First-principles data

Within r²SCAN, VMnCoPt (space group Pmmm) is found to have a V/N of 13.4 Å^3/atom.

Within r2SCAN shifted to the HSE06 gap, KIr(PO4)2 (space group C2/m) is found to have a refractive index at 589 nm in a direction 4° from the b axis of 4.49, a refractive index for 589 nm light polarised at an angle of 31° to the a-axis of 2.09 and a 589 nm refractive index for polarization 26° off the c-axis of 2.58.

Within r²SCAN, Cs2UO2(P2O7) (space group Pmmn) is found to have an average Bader charge of Cs of 0.92 e, an average Bader charge of U of 3.10 e, an average Bader charge of P of 3.86 e and an average Bader charge of O of -1.41 e.

Within r²SCAN, Zr6Ga2Al (space group P-62m) is found to have a NN Zr–Al separation of 2.78 Å and a NN Zr–Ga separation of 2.81 Å.

Within r²SCAN, MnIrGe2 (space group C2/m) is found to have a DOS at the Fermi level (SOC included) of 0.39 per eV per atom.

Within HSE06, C7H2AgI3O2 (space group P21/c) is found to have a calculated smallest valence-to-conduction band separation at the same k-point of 3.40 eV, a calculated electronic band gap Eg with SOC included of 3.33 eV and a calculated smallest direct gap including spin–orbit coupling (SOC) of 3.33 eV.

Within r2SCAN+rVV10, the 237Np Mössbauer spectrum of AgHg2NpO6 (space group P-1) is found to have a Np isomer shift δ (vs. NpAl2) of -76 mm/s.

Within r²SCAN, Sc4ZrAl5 (space group P4/mmm) (remark: metallic, and in good metals electrons carry most of the heat) is found to have a ratio of bulk to shear moduli (K/G) of 2.49, a longitudinal sound velocity of 6.14 km/s, a speed of sound (transverse waves) of 3.14 km/s, an average elastic wave velocity vm of 3.52 km/s, a characteristic Debye temperature Θ of 391 K and a minimum lattice thermal conductivity of 0.97 W/m-K.

Within r²SCAN, BiAlS2 (space group C2/c) (remark: metallic, and in good metals electrons carry most of the heat) is found to have a ratio of bulk to shear moduli (K/G) of 2.86, a longitudinal sound velocity of 4.47 km/s, a speed of sound (transverse waves) of 2.18 km/s, an average elastic wave velocity vm of 2.45 km/s, a characteristic Debye temperature Θ of 260 K and a minimum lattice thermal conductivity of 0.63 W/m-K.

Within r²SCAN, Hf3Si (space group I4/mmm) is found to have a hafnium 5d occupation number per atom of 3.1, a centre of gravity of the occupied Hf 5d states with respect to the Fermi energy of -2.05 eV, a silicon 3p occupation number per atom of 3.0 and a centre of gravity of the occupied Si 3p states with respect to the Fermi energy of -3.42 eV.

Within r²SCAN, Fe3PdN (space group Pm-3m) is found to have an average Bader charge of Fe of 0.78 e, an average Bader charge of Pd of -0.77 e and an average Bader charge of N of -1.56 e.

Ti2PdPtGe2 (space group Pm) was studied in HSE06, where its calculated smallest valence-to-conduction band separation at the same k-point equals 1.26 eV, its calculated electronic band gap Eg with SOC included equals 1.13 eV and its calculated smallest direct gap including spin–orbit coupling (SOC) equals 1.20 eV.

PbYF7 (space group P21) was studied in r²SCAN, where its average Bader charge of Pb equals 2.57 e, its average Bader charge of Y equals 2.45 e and its average Bader charge of F equals -0.72 e.

Within r2SCAN+rVV10, Cs2Pd2USe4 (space group C2/m) is found to have a centre of gravity of the occupied U 5f states with respect to the Fermi energy of -0.82 eV, a selenium 4p occupation number per atom of 4.6 and a centre of gravity of the occupied Se 4p states with respect to the Fermi energy of -3.14 eV.

Fr2NaScF6 (space group Fm-3m) was studied in r²SCAN, where its scandium 3d occupation number per atom equals 1.0, its VBM-referenced center of mass of the occupied Sc 3d partial DOS equals -1.68 eV, its fluorine 2p occupation number per atom equals 5.7 and its VBM-referenced center of mass of the occupied F 2p partial DOS equals -0.89 eV.

Within r²SCAN, ScZr3Rh12 (space group P4/mmm) is found to have a scandium 3d occupation number per atom of 1.8, a centre of gravity of the occupied Sc 3d states with respect to the Fermi energy of -2.49 eV, a zirconium 4d occupation number per atom of 2.9, a centre of gravity of the occupied Zr 4d states with respect to the Fermi energy of -2.95 eV, a rhodium 4d occupation number per atom of 8.3 and a centre of gravity of the occupied Rh 4d states with respect to the Fermi energy of -2.60 eV.

Within HSE06, NaLiTcO4 (space group Cmcm) is found to have a calculated smallest valence-to-conduction band separation at the same k-point of 2.04 eV.

Pd2Ag2Ga7 (space group C2/m) was studied in r²SCAN, where its unscreened intraband plasma energy equals 5.35 eV, its unscreened plasma energy (minimum over polarisation directions) equals 4.70 eV, its energy of the lowest plasmon mode equals 13.20 eV, its LSPR quality factor −ε′/ε″ (λ = 633 nm) equals 0.49, its solar absorptance of an opaque sample equals 28 % and its visible light transmittance of a 10 nm film equals 14 %.

Ru2AlSi (space group Fm-3m) was studied in r²SCAN, where its E_form equals -0.76 eV per atom.

Within r²SCAN, Sr2MgPd4In3 (space group P-4m2) is found to have a V/N of 23.3 Å^3/atom.

Ca2PuO4 (space group Pbam) was studied in r2SCAN shifted to the HSE06 gap, where its zero-frequency electronic refractive index equals 1.93, its electronic part of the relative permittivity (εel) equals 3.74, its 589 nm refractive index equals 1.97, its static electronic birefringence equals 0.062, its birefringence Δn at 589 nm equals 0.070 and its Abbe number equals 35.

Within r²SCAN, Nb4FeGa (space group P4/mcc) is found to have an E_form of -0.12 eV per atom.

Within r²SCAN, Y6Zn5Sn (space group Cmmm) is found to have an yttrium 4d occupation number per atom of 2.4, a centre of gravity of the occupied Y 4d states with respect to the Fermi energy of -1.77 eV, a zinc 3d occupation number per atom of 9.9, a centre of gravity of the occupied Zn 3d states with respect to the Fermi energy of -7.18 eV, a tin 5s occupation number per atom of 1.4 and a centre of gravity of the occupied Sn 5s states with respect to the Fermi energy of -7.78 eV.

Within r²SCAN, Sr5Al5Bi (space group P-6m2) is found to have a colour parameter L* of 76, an a* (CIELAB colour) of 5, a b* coordinate in CIELAB colour space of -2 and a colour coordinate C* (CIELAB) of 5.